DFT-r2SCAN predicts that a rhenium substitutional on aluminum (Re_Al) in ordered Ga0.25Al0.75P (space group P-43m, #215) (atomically ordered alloy) has a Bader charge of the Re atom (defect charge +2) of 0.74 e, a Bader charge of the Re atom (defect charge +1) of 0.66 e, a Bader charge of the Re atom (defect charge 0) of 0.56 e and a Bader charge of the Re atom (defect charge -1) of 0.46 e.